DFT results

LaYCl6 (space group P-6, no. 174) / PBEsol / ΔEf -2.41 eV atom⁻¹
Pb2ZrRuO6 (space group R3m) / LDA (remark: doubtful: it includes the strain energy of another functional's geometry) / ΔEf -2.10 eV atom⁻¹